Simulation summary

CaAg₅F₈ in I4̄ by r²SCAN => mean Bader charge on silver atoms 0.86 e, mean Bader charge on calcium atoms 1.68 e, mean Bader charge on fluorine atoms -0.74 e
Mn2Rh3Sn in Cmmm by r²SCAN => mean Bader charge on manganese atoms 0.84 e, mean Bader charge on rhodium atoms -0.80 e, mean Bader charge on tin atoms 0.71 e
Fe₂Rh₄ZnGa in P4/mmm by r²SCAN => mean Bader charge on iron atoms 0.74 e, mean Bader charge on rhodium atoms -0.62 e, mean Bader charge on zinc atoms 0.41 e, mean Bader charge on gallium atoms 0.57 e
AgInGa11 in C2/m by r²SCAN => mean Bader charge on silver atoms -0.34 e, mean Bader charge on indium atoms 0.31 e, mean Bader charge on gallium atoms 0.00 e
CaCu₆As₄ in I4/mmm by r²SCAN => mean Bader charge on calcium atoms 1.43 e, mean Bader charge on copper atoms 0.22 e, mean Bader charge on arsenic atoms -0.69 e
MgAu₂Zn₅ in Immm by r²SCAN => mean Bader charge on magnesium atoms 1.60 e, mean Bader charge on gold atoms -1.35 e, mean Bader charge on zinc atoms 0.22 e
TlBi₃O₄I₂ in Amm2 by r²SCAN => mean Bader charge on thallium atoms 0.70 e, mean Bader charge on bismuth atoms 1.83 e, mean Bader charge on oxygen atoms -1.23 e, mean Bader charge on iodine atoms -0.63 e
Ca₃Mg₄Sn₄ in Immm by r²SCAN => mean Bader charge on calcium atoms 1.37 e, mean Bader charge on magnesium atoms 1.46 e, mean Bader charge on tin atoms -2.49 e
HfZr₂Fe₉ in R3̄m by r²SCAN => mean Bader charge on hafnium atoms 1.57 e, mean Bader charge on zirconium atoms 1.37 e, mean Bader charge on iron atoms -0.48 e
RbLiMgO₂ in C2/m by r²SCAN => mean Bader charge on rubidium atoms 0.79 e, mean Bader charge on lithium atoms 0.87 e, mean Bader charge on magnesium atoms 1.71 e, mean Bader charge on oxygen atoms -1.69 e
Er₂CoGa₈ in P4/mmm by r²SCAN => mean Bader charge on erbium atoms 1.39 e, mean Bader charge on cobalt atoms -0.57 e, mean Bader charge on gallium atoms -0.28 e
ScRh₄Sn₃ in I4/mmm by r²SCAN => mean Bader charge on scandium atoms 1.59 e, mean Bader charge on rhodium atoms -0.81 e, mean Bader charge on tin atoms 0.55 e